{"compound": "diaspore (AlO(OH))", "space_group": "Pnma", "method": "r2SCAN+rVV10", "formation energy per atom [eV atom⁻¹]": -2.5, "lab value": "formation enthalpy = -1000 kJ/mol (α, orthorhombic, 298.15 K)"}